- oxygen vacancy with incorporated sulfur near the interface between amorphous Al2O3 and the amorphous InGa3Zn2O8 beneath it, 0.3 angstroms inside the InGa3Zn2O8 (amorphous) from interface 1: HSE06 (remark: one site in one model; the passivant doesn't stay bonded at the defect; its depth differs with its charge; this method missed its lab check) a_iso (33S, atom with the most spin, q = +5) 31.2 MHz
- Si dangling bond (backed by three C) with added SH near the interface of Al2O3 on 4H-SiC(0001), 0.9 Å from the Al2O3/4H-SiC(0001) Si-face interface (interface 1), on the 4H-SiC side: HSE06 (remark: one site in one model; the passivant also bonds to other atoms; the passivant doesn't stay bonded at the defect; the defect moves or rebonds away from this site; its depth differs with its charge; this method missed its lab check) a_iso (33S, atom with the most spin, q = +1) 24.5 MHz